slab model of the cubic ZrO2 (100) surface (Fm-3m, free-standing, 4 cation layers), clean slab by one-shot HSE06 on r²SCAN+rVV10 orbitals and geometries (remark: not checked against measurements; the film left that phase as it relaxed, and what it became depends on the search) -> slab energy in excess of the bulk crystal divided by the total area of both surfaces 1.062 J/m^2, relative energy with the bulk monoclinic (P21/c) phase set to zero 602.0 meV per cation
free-standing (111) slab of polar orthorhombic (Pca21) HfO2 with 5 cation layers, polar axis ∥ c, biaxial strain ε = +3%, uncapped by LDA on r²SCAN+rVV10 geometries (remark: not checked against measurements; includes the effect of the field from its faces' net charge) -> slab excess energy over the equally strained bulk, divided by the combined area of both faces 1.636 J/m^2, excess energy over the strain-free bulk monoclinic polymorph (P21/c) 633.9 meV per cation